1. LiTiNO in Pmmn: PBEsol lowest zone-centre optic mode frequency (negative when imaginary) 115.8 cm-1
2. Cd2HgCu2S5 in R3m: r2SCAN lowest zone-centre optic mode frequency (negative when imaginary) 21.46 cm-1
3. InAl4BSb6 in P3m1: SevenNet-0 (machine-learned potential) lowest zone-centre optic mode frequency (negative when imaginary) 18.12 cm-1
4. YZnPO in R-3m: PET-MAD-S 1.6+D3(BJ) (machine-learned potential) lowest zone-centre optic mode frequency (negative when imaginary) 91.19 cm-1
5. BaSr3Mg2As4 in Cm, +1.5% uniaxial strain along [001]: r2SCAN lowest zone-centre optic mode frequency (negative when imaginary) 66.90 cm-1, direction-averaged optical dielectric constant 7.617, long-wavelength refractive index n∞ averaged over polarisation directions 2.760
6. CaB2C2 in Pnnm: PBEsol lowest zone-centre optic mode frequency (negative when imaginary) 129.5 cm-1
7. CBiO3 in R-3m: LDA lowest zone-centre optic mode frequency (negative when imaginary) 45.29 cm-1
8. mercury selenide in Pnma, -2.25% biaxial strain in the (100) plane: LDA lowest zone-centre optic mode frequency (negative when imaginary) 17.40 cm-1
9. TiNbRu3Ga in Amm2, +3% uniaxial strain along [001], other dimensions held: r2SCAN lowest zone-centre optic mode frequency (negative when imaginary) 117.1 cm-1
10. carbon dioxide in C2, -3% biaxial strain in the (001) plane: PBEsol lowest zone-centre optic mode frequency (negative when imaginary) 154.9 cm-1, direction-averaged optical dielectric constant 2.814, long-wavelength refractive index n∞ averaged over polarisation directions 1.677; vs experiment: unstrained CO2 (solid, Pa-3): refractive index = 1.41 (at 589 nm)
11. InGa2N2As in P3m1, at 10 GPa: r2SCAN lowest zone-centre optic mode frequency (negative when imaginary) 52.76 cm-1
12. ZnHfN2 in I-42d, +1.6% biaxial strain in the (001) plane: r2SCAN+D3(BJ) lowest zone-centre optic mode frequency (negative when imaginary) 141.3 cm-1, direction-averaged optical dielectric constant 6.249, long-wavelength refractive index n∞ averaged over polarisation directions 2.500, birefringence (ne − no) 0.023
13. Pt2CuGa in Pmmm: HSE06 lowest zone-centre optic mode frequency (negative when imaginary) 79.36 cm-1
14. K2Li2ThO4 in C2/m: HSE06 lowest zone-centre optic mode frequency (negative when imaginary) 76.99 cm-1
15. RbF2 in I4/mmm, +3% uniaxial strain along [100]: r2SCAN lowest zone-centre optic mode frequency (negative when imaginary) 89.88 cm-1
16. VPb2Br6 in C2/m: LDA lowest zone-centre optic mode frequency (negative when imaginary) 38.63 cm-1
17. Mg2PbSnSe4 in P2/m: r2SCAN lowest zone-centre optic mode frequency (negative when imaginary) 41.62 cm-1
18. strontium orthovanadate in R-3m, -1.2% biaxial strain in the (0001) plane: r2SCAN lowest zone-centre optic mode frequency (negative when imaginary) -58.54 cm-1, direction-averaged optical dielectric constant 3.625, long-wavelength refractive index n∞ averaged over polarisation directions 1.904, birefringence (ne − no) 0.011
19. Au3CuAg2 in C2/m, -1.5% uniaxial strain along [010]: PBEsol lowest zone-centre optic mode frequency (negative when imaginary) 67.99 cm-1
20. Mg2GeSiP4 in I-4: HSE06 lowest zone-centre optic mode frequency (negative when imaginary) 123.2 cm-1
21. PdIrGeSi in Cmmm: SevenNet-l3i5 (machine-learned potential) (remark: doubtful: it relaxed to a cell whose proportions differ from the given one's by over 8%) lowest zone-centre optic mode frequency (negative when imaginary) -40.48 cm-1
22. Sr2LuBiO6 in C2/m: r2SCAN lowest zone-centre optic mode frequency (negative when imaginary) 73.88 cm-1, direction-averaged optical dielectric constant 4.358, long-wavelength refractive index n∞ averaged over polarisation directions 2.088
23. HfFe5 in F-43m, at 2.5 GPa: r2SCAN lowest zone-centre optic mode frequency (negative when imaginary) 167.0 cm-1
24. Ag3BiS4 in I-42m, on the lattice of Ag3BiSe4: r2SCAN lowest zone-centre optic mode frequency (negative when imaginary) 36.63 cm-1
25. TiIrAgCu in F-43m: HSE06 lowest zone-centre optic mode frequency (negative when imaginary) 126.2 cm-1
26. Cd2Zn4S3Se3 in P3m1: PBEsol lowest zone-centre optic mode frequency (negative when imaginary) 27.30 cm-1
27. MgZr2Ge in P4/mmm: SG4 lowest zone-centre optic mode frequency (negative when imaginary) 139.4 cm-1
28. MnAu5 in P-62m, at 9 GPa: r2SCAN lowest zone-centre optic mode frequency (negative when imaginary) 57.62 cm-1
29. RbNaO6 in C2/m: HSE06 lowest zone-centre optic mode frequency (negative when imaginary) -97.27 cm-1
30. Ba2SrMn2O8 in R-3m, +1.5% biaxial strain in the (0001) plane: HSE06 lowest zone-centre optic mode frequency (negative when imaginary) -48.20 cm-1
31. AgZn2AlO4 in I-42m: PBEsol lowest zone-centre optic mode frequency (negative when imaginary) 59.85 cm-1
32. Al3B2As5 in R3m, -2.4% biaxial strain in the (10-10) plane: PBEsol lowest zone-centre optic mode frequency (negative when imaginary) 40.46 cm-1